[r2SCAN+rVV10] α-phase AlF3(11-20), reaction Al* + 3 F* + HI(g) → Al vacancy + AlF2I(g) + HF(g) at a top Al atom (originally bonded to 5 F), 1.39 nm² cell (remark: this method missed its lab check on which materials etch): net reaction energy per atom removed = 4.60 eV
[r2SCAN+rVV10] GaF3 (bulk) (R-3c), etch reaction GaF3(s) + 2 THF(g) → GaF3(THF)2(g): net reaction energy per atom removed = 0.53 eV
[r2SCAN+rVV10] MnCl2 (bulk) (R-3m), etch reaction MnCl2(s) + H(Me2amd)(g) → MnCl(Me2amd)(g) + HCl(g) (Me2amd = N,N'-dimethylacetamidinate): net reaction energy per atom removed = 2.67 eV
[ωB97M-V//r2SCAN+rVV10] surface-fluorinated α-Al2O3(0001), 10.2 F nm⁻², reaction Al* + 3 F* + H2O(g) → Al vacancy + AlF2(OH)(g) + HF(g) at a top Al atom (originally bonded to 3 F and 3 O), in a rebuilt form of the surface, 1.37 nm² cell (remark: r2SCAN+rVV10 missed its lab check on which materials etch; the surface has many rebuilt forms, and lower ones may exist): net reaction energy per atom removed = 5.09 eV